| formula | space group | system | functional | remark | result |
|---|---|---|---|---|---|
| alpha-Al2O3 | R-3c | Y on Al's site next to interstitial O, charge -1, spin 1/2, about C1 symmetry | DD-PBE0 on HSE06 geometries | this charge is never the stable one | total spin population on the Al atoms -0.03 electrons; total spin population on the O atoms 1.01 electrons; total spin population on the Y atoms 0.01 electrons |
| aluminum nitride | - | Pt_Al, -2 charge state, S = 1/2, symmetry close to C1 | r2SCAN on HSE06 geometries | - | total spin population on the Al atoms 0.06 electrons; total spin population on the N atoms 0.36 electrons; total spin population on the Pt atoms 0.59 electrons |